DFT results

| crystal | space group | functional | elastic constant C33 [GPa] | elastic constant C44 [GPa] | Poisson's ratio (Hill average) | longitudinal speed of sound in a polycrystal [km/s] | transverse speed of sound in a polycrystal [km/s] | elastic Debye temperature [K] |
|---|---|---|---|---|---|---|---|---|
| Rb3K2LiAs2 | R-3m | r2SCAN | 37.33 | 3.71 | 0.291 | 2.900 | 1.575 | 161.2 |
| LaNb2Al4 | I4/mmm | r2SCAN | 154.4 | 46.10 | 0.266 | 5.876 | 3.321 | 409.2 |